Calculated properties

According to diffusion Monte Carlo on cohesion (with LDA's fixed nodes, against r2SCAN), MgAl2O4 spinel [Fd-3m] has a change in cohesive energy on going from DFT to diffusion QMC of -0.02 eV atom⁻¹.